First-principles data

polar orthorhombic (Pca21) Hf0.5Zr0.5O2 with Al on 6.25% of the cation sites and W on 3.12% of the cation sites (stress-free, one quasi-random Zr15Hf14Al2WO64 cell) was studied in HSE06 hybrid DFT (remark: not checked against measurements; uncertain, as one strain is very soft), where its Hill bulk modulus equals 166 GPa and its Hill shear modulus equals 86 GPa.
Within ωB97M-V/SMD//B3LYP-D4 with no outer waters, the aqueous conversion of [Ca(C6H5O7)(H2O)5]⁻ (dodecahedral, singlet, ligand bound by 1 alcohol OH and 2 carboxyl O, protonated at coordinated alcohol O) to [Ca(C6H5O7)(H2O)3]⁻ (octahedral, singlet, ligand bound by 1 alcohol OH and 2 carboxyl O, protonated at coordinated alcohol O) (balanced by liquid water; ligand, in any protonation state: citrate) (remark: not checked against measurements) is found to have a standard Gibbs energy change at 25 °C of 3.8 kJ/mol.
the aqueous cleavage of the Si-O bond of Si(OSiH3)2(OH)-OSiH3 (a cluster model of SiO2) by HF with acetic acid (3 further explicit waters, etchant at 1 mol/L, its parts already together, associative path) was studied in ωB97M-V/SMD//B3LYP-D4 (remark: this method missed its lab check), where its Gibbs energy barrier at 25 °C (largest rise from the reactants or any minimum reached first) equals 50.1 kJ/mol and its log10 of the Eyring rate per bond in s⁻¹ (25 °C, 1 mol/L of preassociated etchant) equals 4.0.
Within harmonic transition-state theory on optB88-vdW//rev-vdW-DF2, the elementary step *HI → *H + *I on the Si-terminated (111) surface of NiSi2 (remark: the same calculation in rev-vdW-DF2 missed its lab check on barriers) is found to have a log10 of the forward rate constant in s⁻¹ (200 °C) of 11.1, a log10 of the forward rate constant in s⁻¹ (300 °C) of 11.3, a log10 of the forward rate constant in s⁻¹ (400 °C) of 11.5, a log10 of the backward rate constant in s⁻¹ (300 °C, per site at unit coverages) of -0.1 and a log10 of the reaction probability per collision from the gas (300 °C) of -0.7.
An O atom (bonded to 2 Ga and 1 Zn; 3.26 Å from the defect) at an O vacancy (charge 0; the missing O was bonded to 3 Ga; nearest metals Ga at 1.5 Å, Ga at 1.7 Å, Ga at 2.7 Å, Zn at 3.1 Å and Zn at 3.2 Å) in amorphous Ga-Zn oxide (Ga:Zn = 1:1) was studied in r2SCAN meta-GGA (remark: not checked against measurements; a learned potential made the glass; with the core hole its sign may differ), where its initial-state O 1s binding-energy shift (relative to its element's mean in the defect-free film) equals -0.14 eV and its initial-state O 1s binding-energy shift (relative to the same atom without the defect) equals -0.46 eV.
Within r2SCAN-D4//ωB97X-D3(BJ), gaseous AlO2 (name: aluminium dioxide) (remark: not checked against measurements) is found to have a vertical ionization energy of 10.57 eV, a vertical electron affinity of 3.74 eV, an adiabatic electron affinity of 3.90 eV and an anion vertical detachment energy of 3.84 eV.
Within harmonic transition-state theory on optB88-vdW//rev-vdW-DF2, the reaction MoH(Cp)* → MoH* + (Cp)* on Mo(110) (remark: the same calculation in rev-vdW-DF2 missed its lab check on barriers) is found to have a log10 of the forward rate constant in s⁻¹ (200 °C) of 8.9, a log10 of the forward rate constant in s⁻¹ (300 °C) of 9.6, a log10 of the forward rate constant in s⁻¹ (400 °C) of 10.1 and a log10 of the backward rate constant in s⁻¹ (300 °C, per site at unit coverages) of 11.3.
Within r2SCAN meta-GGA, polar orthorhombic (Pca21) ZrO2 ((011) film at -1% biaxial strain, single domain, axis 1 the long one and 3 along the polarization as counted from fluorite) (remark: not checked against measurements) is found to have a piezoelectric constant d33,f of a clamped film (along its normal) of -1.41 pm/V.